Simulation summary

monoclinic Co5Pt2 in No. 12, (001) facet, 17.1 Å thick film / r²SCAN / work function Φ 4.52 eV
TiNiCuAl, (110)-oriented film, thickness: approx. 8 Å / r²SCAN / work function Φ 4.38 eV
tetragonal VW2Cr3 in No. 123, (110) facet, 8.4 Å thick film / vdW-DF-cx / work function Φ 4.61 eV
VCr2Mn in I4/mmm, (100) surface, 6.0 Å film / r²SCAN (remark: doubtful) / work function Φ 4.75 eV
BaCaLa in P4/nmm, (100) surface, 7.8 Å film / HSE06 / work function Φ 2.57 eV
rhombohedral LaYPS in No. 160, (11-20) facet, 10.1 Å thick film / r2SCAN+D3(BJ)+SOC / work function Φ 2.59 eV
Y3Au2Zn3, (010) film, about 10 Å thick (on the ordered crystal's own axes) / r²SCAN / work function Φ 3.18 eV
Nb2Mo in I4/mmm, (001) surface, 4.9 Å film / r²SCAN / work function Φ 3.53 eV
orthorhombic Ir5Al6 in No. 71, (001) facet, 19.0 Å thick film / HSE06 (remark: doubtful: the k-mesh, or the interpolation on it, may be too coarse) / work function Φ 4.83 eV
hexagonal Ti4AlGeN2 in No. 187, (11-20) facet, 4.5 Å thick film / PBEsol / work function Φ 3.49 eV
MnNi3Ga in C2/c, (010) surface, 12.9 Å film / HSE06 (remark: doubtful) / work function Φ 3.85 eV
rhombohedral Rh3In4 in No. 166, (0001) facet, 14.5 Å thick film / vdW-DF-cx / work function Φ 4.41 eV
WIrRh in P21/m, (010) surface, 4.3 Å film / mBEEF / work function Φ 5.11 eV
Ti4Mo3 in C2/m, (110) surface, 8.0 Å film / LDA / work function Φ 3.54 eV
tetragonal BaAu2GaSi in No. 129, (100) facet, 9.1 Å thick film / MS-PBEl / work function Φ 3.46 eV
SrLaCu2As2 in P-3m1, (11-20) surface, 4.2 Å film / r²SCAN / work function Φ 3.02 eV
hexagonal PdAu3Cu2In3 in No. 189, (10-10) facet, 13.2 Å thick film / HSE06 / work function Φ 4.74 eV
hexagonal Sc6FeSe2 in No. 189, (10-10) facet, 19.0 Å thick film / vdW-DF3-opt2 / work function Φ 3.41 eV
hexagonal ScAgSn in No. 186, (10-10) facet, 11.8 Å thick film / HSE06 / work function Φ 4.52 eV
rhombohedral Pd2NiAu in No. 166, (10-10) facet, 7.9 Å thick film / r²SCAN / work function Φ 4.93 eV
orthorhombic Cu5Sn in No. 65, (100) facet, 7.6 Å thick film / HSE03 / work function Φ 4.35 eV
rhombohedral ordered ScSe0.5S0.5 in No. 160, (11-20) facet, 10.9 Å thick film / WC / work function Φ 3.26 eV
NiCu5 in P-3m1, (11-20) surface, 5.0 Å film / r²SCAN / work function Φ 4.39 eV
tetragonal Ba2SrMg in No. 123, (110) facet, 18.3 Å thick film / r²SCAN (remark: doubtful: the differences between the cells may be largely numerical noise or rounding) / work function Φ 2.52 eV